Calculated properties

crystal; symmetry; theory; result
Ba3CaGa4; C2/m; DFT (r2SCAN); "occupation n_5p per Ba atom 6.0; centroid of the occupied Ba 5p PDOS (EF = 0) -14.07 eV; occupation n_4s per Ga atom 1.3; centroid of the occupied Ga 4s PDOS (EF = 0) -5.84 eV; occupation n_4p per Ga atom 2.8; centroid of the occupied Ga 4p PDOS (EF = 0) -1.51 eV"
NpS2Br2; C2/m; r2SCAN+rVV10; "occupation n_6d per Np atom 2.2; occupation n_5f per Np atom 4.0; barycentre of the filled part of the Np 5f band referenced to the valence band edge Ev -0.69 eV; occupation n_3p per S atom 4.1; barycentre of the filled part of the S 3p band referenced to the valence band edge Ev -2.81 eV; occupation n_4p per Br atom 5.2"
PaSeSBr; P3m1; r2SCAN+rVV10; "occupation n_6d per Pa atom 2.6; occupation n_5f per Pa atom 1.7; barycentre of the filled part of the Pa 5f band referenced to the valence band edge Ev -1.28 eV; occupation n_4p per Se atom 4.2; barycentre of the filled part of the Se 4p band referenced to the valence band edge Ev -1.65 eV; occupation n_3p per S atom 4.2"
K3Y3ZrS8; R-3m; r2SCAN+rVV10; "occupation n_3p per K atom 6.0; barycentre of the filled part of the K 3p band referenced to the valence band edge Ev -12.75 eV; occupation n_4d per Y atom 1.7; occupation n_4d per Zr atom 2.5; occupation n_3p per S atom 4.9; barycentre of the filled part of the S 3p band referenced to the valence band edge Ev -1.60 eV"
rhombohedral La₈SiTe₄S₃; R3̄m, #166; r2SCAN+rVV10; "occupation n_5d per La atom 2.1; occupation n_4f per La atom 0.2; centroid of the occupied La 4f PDOS (EF = 0) -2.22 eV; occupation n_3p per Si atom 2.9; centroid of the occupied Si 3p PDOS (EF = 0) -1.60 eV; occupation n_5s per Te atom 1.6"
cubic Ac₂Zr₂O₇; Fd3̄m, #227; DFT (r2SCAN); "occupation n_2p per O atom 4.9; barycentre of the filled part of the O 2p band referenced to the valence band edge Ev -1.53 eV"
rhombohedral Y₄MgPdZn₂; R3̄m, #166; DFT (r2SCAN); "occupation n_4d per Y atom 2.4; centroid of the occupied Y 4d PDOS (EF = 0) -1.69 eV; occupation n_4d per Pd atom 9.3; centroid of the occupied Pd 4d PDOS (EF = 0) -3.46 eV; occupation n_3d per Zn atom 9.9; centroid of the occupied Zn 3d PDOS (EF = 0) -7.12 eV"
monoclinic C₄N₅S₃Cl₃; P2₁/m, #11; r2SCAN+rVV10; "occupation n_2p per C atom 2.2; barycentre of the filled part of the C 2p band referenced to the valence band edge Ev -6.53 eV; occupation n_2p per N atom 3.5; barycentre of the filled part of the N 2p band referenced to the valence band edge Ev -4.12 eV; occupation n_3p per S atom 3.1; barycentre of the filled part of the S 3p band referenced to the valence band edge Ev -4.60 eV"
C16H13ClO2; P1; r2SCAN+rVV10; "occupation n_3p per Cl atom 5.1; barycentre of the filled part of the Cl 3p band referenced to the valence band edge Ev -3.00 eV"
tetragonal ScPd₉Ag₂; P4/mmm, #123; DFT (r2SCAN); "occupation n_3d per Sc atom 1.7; centroid of the occupied Sc 3d PDOS (EF = 0) -2.66 eV; occupation n_4d per Pd atom 9.4; centroid of the occupied Pd 4d PDOS (EF = 0) -2.43 eV; occupation n_4d per Ag atom 9.8; centroid of the occupied Ag 4d PDOS (EF = 0) -4.31 eV"
tetragonal SrMgInGe₂; I4̄m2, #119; DFT (r2SCAN); "occupation n_5s per In atom 1.2; centroid of the occupied In 5s PDOS (EF = 0) -6.28 eV; occupation n_5p per In atom 2.4; centroid of the occupied In 5p PDOS (EF = 0) -3.77 eV; occupation n_4s per Ge atom 1.6; centroid of the occupied Ge 4s PDOS (EF = 0) -8.31 eV"
monoclinic SnSb₂F₈; C2/m, #12; r2SCAN+rVV10; "occupation n_5s per Sn atom 1.9; barycentre of the filled part of the Sn 5s band referenced to the valence band edge Ev -3.14 eV; occupation n_5p per Sn atom 0.6; barycentre of the filled part of the Sn 5p band referenced to the valence band edge Ev -4.41 eV; occupation n_5s per Sb atom 1.7; barycentre of the filled part of the Sb 5s band referenced to the valence band edge Ev -5.37 eV"
rhombohedral Co₃NiAs₁₂; R3̄, #148; DFT (r2SCAN); "occupation n_3d per Co atom 7.9; centroid of the occupied Co 3d PDOS (EF = 0) -2.61 eV; occupation n_3d per Ni atom 8.7; centroid of the occupied Ni 3d PDOS (EF = 0) -3.28 eV; occupation n_4s per As atom 1.7; centroid of the occupied As 4s PDOS (EF = 0) -11.66 eV"
orthorhombic Mg₆ZnFeO₈; Cmmm, #65; r2SCAN+U; "occupation n_3d per Zn atom 9.9; barycentre of the filled part of the Zn 3d band referenced to the valence band edge Ev -5.94 eV; occupation n_3d per Fe atom 6.2; barycentre of the filled part of the Fe 3d band referenced to the valence band edge Ev -3.40 eV; occupation n_2p per O atom 5.5; barycentre of the filled part of the O 2p band referenced to the valence band edge Ev -4.12 eV"
tetragonal MnIrZn₂; I4/mmm, #139; DFT (r2SCAN); "occupation n_3d per Mn atom 5.6; centroid of the occupied Mn 3d PDOS (EF = 0) -3.33 eV; occupation n_5d per Ir atom 8.5; centroid of the occupied Ir 5d PDOS (EF = 0) -2.76 eV; occupation n_3d per Zn atom 10; centroid of the occupied Zn 3d PDOS (EF = 0) -7.58 eV"
triclinic LaIrO₅; P1̄, #2; DFT (r2SCAN); "occupation n_5d per La atom 1.1; centroid of the occupied La 5d PDOS (EF = 0) -3.45 eV; occupation n_4f per La atom 0.2; centroid of the occupied La 4f PDOS (EF = 0) -2.43 eV; occupation n_5d per Ir atom 5.8; centroid of the occupied Ir 5d PDOS (EF = 0) -5.70 eV"
Ti4MnPt5; Pmmm; DFT (r2SCAN); "occupation n_3d per Ti atom 2.9; centroid of the occupied Ti 3d PDOS (EF = 0) -2.24 eV; occupation n_3d per Mn atom 5.5; centroid of the occupied Mn 3d PDOS (EF = 0) -3.05 eV; occupation n_5d per Pt atom 8.9; centroid of the occupied Pt 5d PDOS (EF = 0) -4.15 eV"
tetragonal BaU₂Te₅; I4/mcm, #140; r2SCAN+rVV10; "occupation n_5p per Ba atom 6.0; barycentre of the filled part of the Ba 5p band referenced to the valence band edge Ev -13.61 eV; occupation n_6d per U atom 2.5; occupation n_5f per U atom 2.9; barycentre of the filled part of the U 5f band referenced to the valence band edge Ev -0.97 eV; occupation n_5s per Te atom 1.7"
PtIrO4; P2/m; DFT (r2SCAN); "occupation n_5d per Pt atom 7.6; centroid of the occupied Pt 5d PDOS (EF = 0) -4.74 eV; occupation n_5d per Ir atom 6.7; centroid of the occupied Ir 5d PDOS (EF = 0) -3.84 eV; occupation n_2p per O atom 4.9; centroid of the occupied O 2p PDOS (EF = 0) -5.35 eV"
triclinic Cr(NH₃)₂HP₂O₇·3H₂O; P1̄, #2; r2SCAN+U+rVV10; "occupation n_2p per N atom 4.3; barycentre of the filled part of the N 2p band referenced to the valence band edge Ev -4.94 eV; occupation n_1s per H atom 0.4; barycentre of the filled part of the H 1s band referenced to the valence band edge Ev -6.71 eV; occupation n_3d per Cr atom 4.1; barycentre of the filled part of the Cr 3d band referenced to the valence band edge Ev -1.58 eV"
CmBS3; Pna21; DFT (r2SCAN); "per-atom curium 6d orbital population (occupied states) 1.8; per-atom curium 5f orbital population (occupied states) 7.1; centroid of the occupied Cm 5f PDOS (VBM set to zero) -2.55 eV; occupation n_2p per B atom 2.2; occupation n_3p per S atom 4.5; barycentre of the filled part of the S 3p band referenced to the valence band edge Ev -2.38 eV"
monoclinic C₁₈H₁₂N₂O₄; C2/c, #15; r2SCAN+rVV10; "occupation n_2p per C atom 2.8; barycentre of the filled part of the C 2p band referenced to the valence band edge Ev -4.38 eV; occupation n_1s per H atom 0.7; barycentre of the filled part of the H 1s band referenced to the valence band edge Ev -5.38 eV; occupation n_2p per O atom 4.3; barycentre of the filled part of the O 2p band referenced to the valence band edge Ev -3.57 eV"
orthorhombic Sr₂MgCrN₄; Pmmn, #59; DFT (r2SCAN); "occupation n_3d per Cr atom 4.2; barycentre of the filled part of the Cr 3d band referenced to the valence band edge Ev -3.58 eV; occupation n_2p per N atom 4.4; barycentre of the filled part of the N 2p band referenced to the valence band edge Ev -2.33 eV"
hexagonal ErCo₃Ga₂; P6/mmm, #191; DFT (r2SCAN); "occupation n_5d per Er atom 2.2; centroid of the occupied Er 5d PDOS (EF = 0) -2.82 eV; occupation n_3d per Co atom 7.8; centroid of the occupied Co 3d PDOS (EF = 0) -2.36 eV; occupation n_4s per Ga atom 1.1; centroid of the occupied Ga 4s PDOS (EF = 0) -7.37 eV"